formula, case, functional, remark, H-H bond length within the adsorbate [Å]
H2 on Si-terminated tetragonal MoSi2(112) in the presence of preadsorbed chlorine (8.1 × 10¹⁴ atoms/cm²), slab area 1.24 × 10⁻¹⁴ cm² per cell, rev-vdW-DF2, the surface itself rearranges; the layer rearranges into a lower form than its reference; may include a further rebuilding of the surface, 0.75
H2 adsorbed on Al/Ir-terminated IrAl(110) precovered with 4.9 I per nm², 1.02 nm² cell, rev-vdW-DF2, it may split as it lands, 0.75